First-principles data

vdW-DF-cx gives zinc-blende SnC (F-43m) a V/N of 16.2 Å3/atom.

HSE06 predicts that Co2ZrTi2Ge4 (#12) (remark: doubtful: it includes the strain energy of another functional's geometry) has a formation energy per atom of -0.45 eV per atom.